Calculated properties

| compound | space group | theory | calculated electronic band gap [eV] |
|---|---|---|---|
| HfCs2Se2S | C2221, no. 20 | r²SCAN+rVV10 | 2.08 |